Calculated properties

With DFT-PBEsol, we obtain for Sc$_3$SeP$_2$ (space group #71) a Debye temperature from elastic constants of 506.8 K.
Calculations on AuCuRb$_2$O$_4$ (space group #38) with DFT-r2SCAN yield a ΔH$_f$ of -1.00 eV per atom.